Simulation summary

Task: estimate the ωB97M-V//r2SCAN+rVV10 result for adsorption system of SbBr3 on hydroxylated Al2O3(0001) (α phase), 15.3 bridging OH nm^-2 (coverage 0.73 per nm², intact) (remark: not checked against measurements).
Answer: binding energy to the surface (negative if bound) -1.19 eV